According to transition-state theory on optB88-vdW//r2SCAN+rVV10 (no better than guessing on published processes), the initial uptake of HfCl4 after the inhibitor (dimethylamino)trimethylsilane (100 Pa; a full layer wherever it stays) on bare Cu(111) vs. a-Al2O3 (7.2 OH/nm²) (partial pressure of the precursor: 10 Pa) (remark: r2SCAN+rVV10 missed its lab check on sticking probabilities; first steps on ideal surfaces, not a film's selectivity; one patch of a glass that a learned potential made; the limits are for a further step that takes 1 s or no time; the slab has a lower form; this approach missed its lab check on selectivity) has a lower bound on the base-10 logarithm of the uptake rate on Cu(111) relative to Al2O3 at 150 °C of -4.0 and an upper bound on log10 of the uptake-rate ratio, Cu(111) to Al2O3, at 150 °C of 4.0.